First-principles data

a shorted capacitor of tetragonal (P4mm) BaTiO3 (001) between RuO2-ended SrRuO3(001) electrodes, 17 cation planes thick, ending in BaO, cubic perovskite SrRuO3 strained to fit the film, abrupt single-domain model, with Sr in place of all the outermost cations at its top interface, polarized away from the top interface, planes counted from the interface that the polarization points away from by r2SCAN+rVV10 (remark: not checked against measurements) -> out-of-plane polar cation-anion offset in cation plane 13 0.06 Å, out-of-plane polar cation-anion offset in cation plane 14 0.08 Å, out-of-plane polar cation-anion offset in cation plane 15 0.06 Å, out-of-plane polar cation-anion offset in cation plane 16 0.07 Å, out-of-plane polar cation-anion offset in cation plane 17 0.10 Å
Mo [Im-3m], jump of one solute Ru atom into a neighboring Mo vacancy, 2.73 Å jump with fractional vector 0.5, 0.5, 0.5 by RPBE + a wind-force scattering model (remark: the same calculation in r2SCAN missed its lab check; its sign is often wrong in transition metals) -> electron-wind coefficient K, the wind's effective charge times the resistivity (negative if pushed along the electron flow) (current along the jump) -147 μΩ cm
CHCOH* → CCOH* + H* on Ru(10$\bar{1}$5) by harmonic transition-state theory on r2SCAN+rVV10//rev-vdW-DF2 (remark: the same calculation in rev-vdW-DF2 missed its lab check on barriers) -> log10 of the forward rate constant in s⁻¹ (200 °C) 12.0, log10 of the forward rate constant in s⁻¹ (300 °C) 12.2, log10 of the forward rate constant in s⁻¹ (400 °C) 12.4, log10 of the backward rate constant in s⁻¹ (300 °C, per site at unit coverages) 6.6, log10 of the reaction probability per collision from the gas (300 °C) 0.0
process e⁻ + Sn(SH) → Sn⁻ + SH (DEA, gas phase) by PBE0-D3(BJ)//ωB97X-D3(BJ) (remark: not checked against measurements) -> thermochemical threshold energy at 0 K 1.77 eV
gas-phase reaction SiI2(CH3)2 → SiI2CH2 + CH4 by ωB97M-V//PBE0-D3(BJ) (remark: this method missed its lab check on main-group barriers) -> activation enthalpy at 298 K (one step) 387.7 kJ/mol
gas-phase dissociative ionization e⁻ + SiMe2(NCO) → SiMe2⁺ + NCO + 2 e⁻ by CCSD(T)//ωB97X-D3(BJ) (remark: not checked against measurements) -> thermochemical threshold energy at 0 K 11.90 eV
pristine iridium (111) substrate, Cl atom (bonded to 3 Ir of the surface) of reacted BCl3 (split into BCl2 (on Ir) and Cl (on Ir)), at a coverage of 0.98/nm² by RPBE ΔSCF on r2SCAN+rVV10 geometries (remark: its lab check passed, but had no case like this; other products may be lower) -> core-level Cl 2p3/2 binding energy (from the Fermi level, calibrated to one measured line) 198.83 eV
aqueous [PdCl(H2O)3]⁺, square planar, singlet by ωB97M-V/SMD//B3LYP-D4 with no outer waters -> HOMO energy -10.220 eV, LUMO energy (may be a diffuse state) -1.029 eV, continuum solvation energy -349.1 kJ/mol, dipole moment (about the center of mass) 10.91 D
zinc blende Zn0.67Mg0.33O with Ti on 2.08% of the cation sites and compensating vacancies on 2.08% of the cation sites, stress-free, one quasi-random Zn30Mg16TiO48 cell by r2SCAN+rVV10 -> effective coordination number of Zn 4.0, mean bond length of Zn 1.969 Å, effective coordination number of Mg 4.0, mean bond length of Mg 1.956 Å, effective coordination number of Ti 3.9, mean bond length of Ti 1.827 Å
monoclinic HfO$_2$ [P2$_1$/c], lanthanum–hydrogen defect pair ($\mathrm{La_{Hf}}$–$\mathrm{H_{i}}$), charge +1, spin 1/2, about C1 symmetry, nucleus: La with 7 O at 2.28 to 2.45 Å and 1 H at 2.85 Å, part of the defect, 2.34 Å from the atom with the most spin by r2SCAN on HSE06 geometries (remark: the isotropic part lacks core polarization) -> isotropic ¹³⁹La hyperfine coupling a 137 MHz, axial ¹³⁹La hyperfine coupling b (A∥ = a + 2b) 44.0 MHz
SiI$_4$ on hydroxylated α-Al$_2$O$_3$(0001) with 15.3 bridging OH per nm², 0.73 intact molecules per nm² by r2SCAN+rVV10 -> net Bader charge on the adsorbate 0.06 e, vacuum level shift on adsorption -0.05 eV
amorphous SiO$_2$ slab with an areal density of 4.1 OH per nm², etch step (*O)Si(OH)3 + H2O(g) → *OH + Si(OH)4(g) (H2O breaking the last Si-O back bond; once the site has reacted with 1 H2O), initial first coordination shell of one Si: four O neighbors at 1.61, 1.62, 1.63, 1.64 Å, in-plane cell area 1.45 nm² by ωB97M-V//r2SCAN+rVV10 with a CCSD(T) cluster correction (remark: not checked against measurements; one patch of a glass that a learned potential made; one site of one small amorphous model; the surface is metastable, as it has a lower form) -> adsorption energy before reaction (negative if bound) -0.69 eV, reaction energy (from the separated reactants to the separated products) 0.85 eV, reaction energy (from the separated reactants to the adsorbed products, before desorption) -0.36 eV, desorption energy of the gaseous product 1.21 eV